Computed values

[DFT (PBEsol)] cotunnite (PbCl2) (space group Pnma), (100) surface, 7.5 Å film: ionization potential = 5.7 eV